Simulation summary

Crystal; Symmetry; Case; Functional; Result; expt.
lanthanum copper antimonide La3Cu3Sb4; I-43d, cubic; -; r2SCAN meta-GGA; "mass density 7.52 g/cc; energy above the lowest-energy combination of other phases -5 meV/atom; E_coh per atom 4.32 eV/atom"; -
La3PdCu5; P-62m; -; r2SCAN meta-GGA; "mass density 7.64 g/cc; energy above the lowest-energy combination of other phases 106 meV/atom; E_coh per atom 4.15 eV/atom; DOS at the Fermi level 0.58 per eV per atom"; -
orthorhombic NdFeO3; -; -; r2SCAN+U+rVV10; "mass density 6.96 g/cc; energy above the lowest-energy combination of other phases -56 meV/atom"; density 6.97 g/cm³ (orthorhombic perovskite, X-ray density)
InAlGeS; I212121; -; r2SCAN meta-GGA; "mass density 4.14 g/cc; energy above the lowest-energy combination of other phases 113 meV/atom; E_coh per atom 3.64 eV/atom"; -
Zr5C4; R-3m; -; r2SCAN meta-GGA; "mass density 6.38 g/cc; energy above the lowest-energy combination of other phases 51 meV/atom; E_coh per atom 7.44 eV/atom; DOS at the Fermi level 0.36 per eV per atom"; -
Mg8Hg3ZrS12; P1; -; r2SCAN meta-GGA; "mass density 3.65 g/cc; energy above the lowest-energy combination of other phases 156 meV/atom; E_coh per atom 3.57 eV/atom"; -
Nb2CP MAX phase; -; -; DFT (PBEsol); "mass density 7.13 g/cc; energy above the lowest-energy combination of other phases 7 meV/atom; DOS at the Fermi level 0.33 per eV per atom"; density 7.09 g/cm³ (theoretical density from lattice parameters)
monoclinic In2Ge2O7; -; -; r2SCAN meta-GGA; "mass density 5.64 g/cc; energy above the lowest-energy combination of other phases 12 meV/atom; E_coh per atom 4.75 eV/atom"; -
Ca-Ni-Rh compound Ca2Ni3Rh; R-3m, rhombohedral; -; r2SCAN+rVV10; "mass density 6.44 g/cc; energy above the lowest-energy combination of other phases -9 meV/atom; E_coh per atom 4.39 eV/atom; DOS at the Fermi level 0.52 per eV per atom"; -
SmCrTeO6; P-31c, trigonal; -; r2SCAN+U; "mass density 6.17 g/cc; energy above the lowest-energy combination of other phases -15 meV/atom"; -
lithium cobalt tin oxide Li2CoSnO4; P2/m, monoclinic; -; r2SCAN+U; "mass density 5.34 g/cc; energy above the lowest-energy combination of other phases 17 meV/atom"; -
Rb2Zn3SiAs4; C222, orthorhombic; -; r2SCAN+rVV10; "mass density 4.85 g/cc; energy above the lowest-energy combination of other phases -4 meV/atom; E_coh per atom 2.83 eV/atom"; -
bismuth gallium tin oxide Bi16GaSn15O56; P-1, triclinic; -; r2SCAN meta-GGA; "mass density 8.36 g/cc; energy above the lowest-energy combination of other phases 25 meV/atom; E_coh per atom 4.41 eV/atom; DOS at the Fermi level 0.10 per eV per atom"; -
ScZrCN; R3m; -; r2SCAN meta-GGA; "mass density 5.45 g/cc; energy above the lowest-energy combination of other phases 108 meV/atom; E_coh per atom 7.01 eV/atom; DOS at the Fermi level 0.08 per eV per atom"; -
Na2In2SiS6; Cc, monoclinic; -; r2SCAN meta-GGA; "mass density 2.96 g/cc; energy above the lowest-energy combination of other phases -17 meV/atom; E_coh per atom 3.70 eV/atom"; density 3.065 g/cm³ (monoclinic, single crystal, calculated from cell, X-ray)
Pt2Te3; R-3m; -; r2SCAN+rVV10; "mass density 10.70 g/cc; energy above the lowest-energy combination of other phases -2 meV/atom; E_coh per atom 4.37 eV/atom; DOS at the Fermi level 0.26 per eV per atom"; -
Cu3Ga; Pm-3m; -; r2SCAN meta-GGA; "mass density 8.91 g/cc; E_coh per atom 3.73 eV/atom; DOS at the Fermi level 0.277 per eV per atom"; -
Ti2ON; P4/mmm; -; r2SCAN meta-GGA; "mass density 5.46 g/cc; energy above the lowest-energy combination of other phases 130 meV/atom; E_coh per atom 6.49 eV/atom; DOS at the Fermi level 0.52 per eV per atom"; -
Ca23NiHf4O32; Cmmm; -; r2SCAN meta-GGA; "mass density 4.29 g/cc; energy above the lowest-energy combination of other phases 30 meV/atom; E_coh per atom 6.08 eV/atom"; -
mercury cadmium selenide Hg4CdSe5; I-4m2, tetragonal; -; DFT-LDA; "mass density 7.85 g/cc; DOS at the Fermi level 0.01 per eV per atom"; -
Be2GeSiAs4; I-4, tetragonal; -; r2SCAN meta-GGA; "mass density 4.49 g/cc; energy above the lowest-energy combination of other phases 0 meV/atom; E_coh per atom 3.72 eV/atom"; -
alpha-Cr; -; NM calculation; r2SCAN meta-GGA; "mass density 7.63 g/cc; E_coh per atom 3.23 eV/atom; DOS at the Fermi level 0.585 per eV per atom"; Cr (Im-3m): density 7.19 g/cm³ (wrought metal), cohesive energy 95 kcal/mol (298 K)
bismuth copper sulfide Bi5CuS8; C2/m, monoclinic; -; r2SCAN+rVV10; "mass density 6.69 g/cc; energy above the lowest-energy combination of other phases 22 meV/atom; E_coh per atom 3.37 eV/atom"; -
β-Pb3V2O8; -; -; r2SCAN meta-GGA; "mass density 7.01 g/cc; energy above the lowest-energy combination of other phases -5 meV/atom; E_coh per atom 5.17 eV/atom"; -
Mg2MnF6; P-31m; -; r2SCAN+rVV10; "mass density 3.55 g/cc; energy above the lowest-energy combination of other phases 26 meV/atom; E_coh per atom 4.90 eV/atom"; -
Zn3V2O8; Cmce; -; r2SCAN meta-GGA; "mass density 4.91 g/cc; energy above the lowest-energy combination of other phases -1 meV/atom; E_coh per atom 4.93 eV/atom"; density 5000 kg/m³
radium strontium tantalum oxide RaSr7Ta32O88; P312, trigonal; -; r2SCAN meta-GGA; "mass density 7.91 g/cc; energy above the lowest-energy combination of other phases 5 meV/atom; E_coh per atom 7.26 eV/atom"; -
SmFe2Al; Pmma; -; r2SCAN meta-GGA; "mass density 6.71 g/cc; energy above the lowest-energy combination of other phases 23 meV/atom; DOS at the Fermi level 0.45 per eV per atom"; -
Ag16Hg8Sn7MoSe32; Cm, monoclinic; -; r2SCAN+rVV10; "mass density 6.41 g/cc; energy above the lowest-energy combination of other phases 43 meV/atom; E_coh per atom 2.96 eV/atom"; -
titanium molybdenum aluminum carbide TiMo2AlC2; P63/mmc, hexagonal; -; DFT (PBEsol); "mass density 6.78 g/cc; energy above the lowest-energy combination of other phases -18 meV/atom; DOS at the Fermi level 0.48 per eV per atom"; -
lithium copper aluminum telluride LiCuAl2Te4; I-4, tetragonal; -; r2SCAN+rVV10; "mass density 4.69 g/cc; energy above the lowest-energy combination of other phases 10 meV/atom; E_coh per atom 3.51 eV/atom"; -
Th2SbP; R-3m, rhombohedral; -; r2SCAN meta-GGA; "mass density 8.93 g/cc; energy above the lowest-energy combination of other phases -10 meV/atom; E_coh per atom 5.88 eV/atom; DOS at the Fermi level 0.36 per eV per atom"; -